Computed values

PBE gives a sheet of AuHO2 (remark: doubtful) a VBM depth below vacuum of 6.42 eV.
PBE predicts that a sheet of V2O5 (-1.5% uniaxial strain along the shortest lattice vector) has a VBM depth below vacuum of 8.82 eV.
LDA predicts that a sheet of FePTe3 (uniaxial ΔL/L0 = +4% along the in-plane direction orthogonal to a shortest lattice vector) has a VBM depth below vacuum of 4.95 eV.
PBEsol predicts that a sheet of ZrTiSn2Se8 (keeping the ZrTiSn2S8 lattice) has a VBM depth below vacuum of 5.33 eV.
LDA gives a sheet of WMoO6 (biaxial strain ε∥ = -1.5%) (remark: doubtful) a VBM depth below vacuum of 8.29 eV.
PBEsol predicts that a sheet of MoSSe has a VBM depth below vacuum of 5.61 eV.
PBE predicts that a sheet of InS has a VBM depth below vacuum of 6.36 eV.
r2SCAN predicts that a sheet of Sb2STe2 (biaxial strain ε∥ = -1.2%) has a VBM depth below vacuum of 5.34 eV.